DFT results

When ScO₆P (P2₁/c, no. 14) is calculated with DFT (r2SCAN), the cell volume per atom is 16.9 A^3/atom.
When SnPbLi₂SeS₃ (Cm, no. 8) is calculated with DFT (r2SCAN), the cell volume per atom is 23.4 A^3/atom.
When CuIrNi₁₄ (Amm2, no. 38) is calculated with DFT (r2SCAN), the cell volume per atom is 10.9 A^3/atom.
When AgRh₂Mg₃Y₃ (P6̄2m, no. 189) is calculated with DFT (r2SCAN), the cell volume per atom is 21.4 A^3/atom.